A 2D sheet of ScGeBiTe4 (in-plane εxx = εyy = +0.75%) was studied in GW (G₀W₀@PBEsol), where its calculated smallest direct gap equals 1.364 eV.
Within SG4, Ba2InGaO5 [Cm] (-0.5% biaxial strain in the (001) plane) is found to have a hole mass (harmonic mean over directions) of 3.601 m_e, an energy relative to the unstrained cell of 0.448 meV/atom and a mean in-plane stress, positive in tension of -0.760 GPa.
wolframite-type GaTaO4 [P2/c] (+3% biaxial strain in the (001) plane, other dimensions held) was studied in HSE06, where its mean electron mass equals 0.86 m_e.
AgPSe [Pnma] was studied in LDA, where its calculated band gap equals 0.0 eV.
MgCu2SiS2Se2 [C2] was studied in PBEsol, where its volume equals 20 Å³/atom.
AlFe2Ta [P4/mmm] (constrained to the VFe2Al lattice) was studied in MGGAC, where its density of states within about 0.2 eV of the Fermi level equals 0.177 states/eV per atom and its mean Fermi velocity equals 4.094 10⁵ m/s.
SnIn2Cu4 [R-3m] (constrained to the Au4In2Sn lattice) was studied in r2SCAN (remark: doubtful), where its density of states within about 0.2 eV of the Fermi level equals 0.348 states/eV per atom.
Within r2SCAN, Al5Mn2Hf [I4/mmm] is found to have an energy of formation of -0.4 eV/atom.